First-principles data

With HSE06 hybrid DFT, we obtain for Y on the Zr site neighboring Mg on the Hf site in ordered Hf$_{0.5}$Zr$_{0.5}$O$_{2}$ (Pc) (an ordered alloy) (remark: the host may rearrange around Mg_Hf–Y_Zr(+1)) a total magnetic moment in charge state +1 of 2 μ_B. With RPA+ on r²SCAN's orbitals, we obtain for migration of the $\mathrm{Ca_{Zn}}$–$\mathrm{V_{Zn}}$ pair in zinc(II) oxide (doubly negative) (remark: this method missed its lab check) an energy barrier for diffusion within the (0 0 1) plane of 1.27 eV. With r²SCAN with HSE06 band edges, we obtain for P on the Sn site in chalcopyrite MgP$_{2}$Sn (remark: further charges may be stable) a number of unpaired spins in charge state +1 of 0.00 and a number of unpaired spins in charge state 0 of 1. Calculations on Cl on the O site in tetragonal zircon bismuth orthovanadate with r²SCAN with HSE06 band edges (remark: further charges may be stable) yield a PL band width W(300 K) for hole capture by the 0 state of 0.63 eV. With r²SCAN with HSE06 band edges, we obtain for Zr on the Sc site in BaO$_{10}$Sc$_{2}$Si$_{3}$ (P2$_{1}$/m) (in the growth that favours it most) a ΔE$_{f}$(q = +1) with the Fermi energy at the VBM of -3.94 eV, a ΔE$_{f}$(q = 0) with the Fermi energy at the VBM of 1.49 eV and a ΔE$_{f}$(q = -1) with the Fermi energy at the VBM of 7.68 eV. Calculations on the KZnBe₃F₉(11-20) surface (P-6c2) (terminated by half a plane of Be₂F₄, with F beneath, from the bulk band edges) with r2SCAN meta-GGA yield an ionization potential (IP) of 9.42 eV. Calculations on the (101) surface of CoNiSi4 (P4/mmm) (ending in 2 Si over CoNi) with r2SCAN meta-GGA yield a specific surface energy of 1.48 J m-2. Calculations on Sc on the Cu site in CuS$_{3}$ScSr (Cmcm) (in the growth that favours it most) with r²SCAN with HSE06 band edges (remark: further charges may be stable) yield a ΔE$_{f}$(q = +2) with the Fermi energy at the VBM of 0.10 eV.